Simulation summary

crystal  symmetry  theory  remark  result
AlHf2O3  Cmcm  DFT-r2SCAN  -  ρ 7.94 g/cm³; energy relative to competing phases 88 meV atom⁻¹; energy of cohesion 7.03 eV per atom; N(E_F) 0.11 per eV per atom
Ga2GeO5  R-3m  DFT-r2SCAN  -  formation energy per atom -1.79 eV per atom
Ba2Nb2O5  I4/mmm  DFT-r2SCAN  -  V/N 15.4 A^3/atom
Ge2Si  P-3m1  DFT-r2SCAN  -  formation energy per atom 0.01 eV per atom
LaAg3SnO5  P2  r²SCAN+rVV10  without spin-orbit coupling  theoretical energy gap 0.00 eV
Ru2VO5  P21/c  r²SCAN+U  -  ρ 6.76 g/cm³; energy relative to competing phases 54 meV atom⁻¹; N(E_F) 0.23 per eV per atom
Ba8Mn4Ta2Sb2O23  I-4m2  DFT-r2SCAN  -  magnetic moment 0.00 Bohr magnetons per atom
Sc2TiMn  Fm-3m  DFT-r2SCAN  -  largest site-resolved magnetic moment 4.04 μB; saturation magnetisation μ_0M_s 0.06 T; abs(P(E_F)) 12 %; energetic preference for ferromagnetism over the lowest-lying alternative ordering -370.7 meV per magnetic atom
Pb2InGaTe5  I4/mmm  r²SCAN+rVV10  -  magnetic moment 0.00 Bohr magnetons per atom
Co2Zn3Sb4  P21  r²SCAN+rVV10  -  ρ 7.95 g/cm³; energy relative to competing phases 119 meV atom⁻¹; energy of cohesion 2.91 eV per atom; N(E_F) 0.19 per eV per atom
MgZn2O3  I4/mmm  DFT-r2SCAN  -  magnetic moment 0.00 Bohr magnetons per atom
VBSeS3  C2/m  r²SCAN+rVV10  the magnetic order is undecided  largest site-resolved magnetic moment 1.26 μB; saturation magnetisation μ_0M_s 0.00 T; abs(P(E_F)) 0.00 %; energetic preference for ferromagnetism over the lowest-lying alternative ordering -1 meV per magnetic atom